gaseous AgF2⁻, singlet, anion of: silver difluoride | ωB97X-D3(BJ) | center-to-ligand Ag-F separation 2.043 Å | θ_F-Ag-F 180 deg